Simulation summary

* alpha-NaAsF₆: r2SCAN meta-GGA specific isochoric heat capacity cv at T = 298 K 0.737 kJ/(kg K)
* alpha-Bi₂O₃: r2SCAN meta-GGA specific isochoric heat capacity cv at T = 298 K 0.230 kJ/(kg K)
* O8 Sn3 Zn2 (#12): r2SCAN meta-GGA specific isochoric heat capacity cv at T = 298 K 0.401 kJ/(kg K)
* K2Pd(SO4)2 (P-1): r2SCAN meta-GGA specific isochoric heat capacity cv at T = 298 K 0.590 kJ/(kg K)
* SrMg2BiSb (P3m1): r2SCAN+rVV10 specific isochoric heat capacity cv at T = 298 K 0.255 kJ/(kg K)
* Ba3 Ga2 N4 (#52): r2SCAN meta-GGA specific isochoric heat capacity cv at T = 298 K 0.314 kJ/(kg K)
* BAsO3 (P-1): r2SCAN+rVV10 specific isochoric heat capacity cv at T = 298 K 0.580 kJ/(kg K)
* Zn(NO3)2·2H2O (P21/c): r2SCAN+rVV10 specific isochoric heat capacity cv at T = 298 K 0.920 kJ/(kg K)
* As4 Be1 Si2 Zn1 (#82): r2SCAN meta-GGA specific isochoric heat capacity cv at T = 298 K 0.399 kJ/(kg K)
* Cu1 Na1 O1 (#139): r2SCAN meta-GGA specific isochoric heat capacity cv at T = 298 K 0.616 kJ/(kg K)
* B4 Ba1 O12 Ti3 (#5): r2SCAN+U specific isochoric heat capacity cv at T = 298 K 0.616 kJ/(kg K)
* Ca2(CO3)F2 (Pbcn): r2SCAN meta-GGA specific isochoric heat capacity cv at T = 298 K 0.813 kJ/(kg K)
* Ag1 Ga1 O8 Se2 (#12): r2SCAN meta-GGA specific isochoric heat capacity cv at T = 298 K 0.477 kJ/(kg K)
* ordered BaTe₀.₂Se₀.₈ (#71): r2SCAN+rVV10 specific isochoric heat capacity cv at T = 298 K 0.217 kJ/(kg K)
* Cu1 Rb1 S4 Sm2 (#63): r2SCAN meta-GGA specific isochoric heat capacity cv at T = 298 K 0.324 kJ/(kg K)
* As1 Cu1 K2 (#63): r2SCAN+rVV10 specific isochoric heat capacity cv at T = 298 K 0.445 kJ/(kg K)
* HgCd4Se5 (R3m): r2SCAN+rVV10 specific isochoric heat capacity cv at T = 298 K 0.230 kJ/(kg K)
* Al1 O2 S1 Y1 (#99): r2SCAN meta-GGA specific isochoric heat capacity cv at T = 298 K 0.535 kJ/(kg K)
* Ca3 Ga2 N4 (#12): r2SCAN meta-GGA specific isochoric heat capacity cv at T = 298 K 0.571 kJ/(kg K)
* K3GaO3 (C2/m): r2SCAN meta-GGA specific isochoric heat capacity cv at T = 298 K 0.641 kJ/(kg K)
* Ca1 Mg2 O8 P2 (#147): r2SCAN meta-GGA specific isochoric heat capacity cv at T = 298 K 0.766 kJ/(kg K)
* B3 O6 Sm1 (#15): r2SCAN meta-GGA specific isochoric heat capacity cv at T = 298 K 0.505 kJ/(kg K)
* ordered CdTe₀.₇₅S₀.₂₅ (#31): r2SCAN+rVV10 specific isochoric heat capacity cv at T = 298 K 0.223 kJ/(kg K)
* Li1 P1 Se4 Zn1 (#82): r2SCAN+rVV10 specific isochoric heat capacity cv at T = 298 K 0.376 kJ/(kg K)